Computed values

Compound	Space group	System	Functional	Remark	Highest-frequency Γ mode without LO–TO splitting [cm^-1]
MgTl2S4	R-3m	on the lattice of MgTl2Se4	r2SCAN+D3(BJ)	without LO-TO splitting	349
Ga5AlP4As2	P3m1	+2% uniaxial strain along [11-20], other dimensions held	GGA-PBEsol	without LO-TO splitting	448